{"formula": "Hf3In2Al", "sg": "P4/mmm", "xc": "rMS-RPBEl", "volume per atom [Å^3/atom]": 20.4}
{"formula": "NiAs-type IrSb", "case": "+1.2% uniaxial strain parallel to [1-100]", "xc": "HSE", "density of electronic states g(E) within roughly 0.2 eV on either side of the Fermi level [states/eV per atom]": 0.352, "average band velocity magnitude at E_F [10⁵ m/s]": 9.848, "strain energy per atom [meV/atom]": 1.703, "uniaxial stress σ (positive in tension) [GPa]": 2.238}
{"formula": "Ag1 Ge1 In1 Se4", "sg": "I-4, #82", "xc": "HSE", "calculated smallest valence-to-conduction band gap at the same k-point [eV]": 1.885}
{"formula": "La-Ir-Ni compound LaIrNi", "sg": "Imma, #74", "xc": "MACE-MPA-0 (machine-learned potential)", "remark": "without LO-TO splitting", "ω_max(Γ) [1/cm]": 209}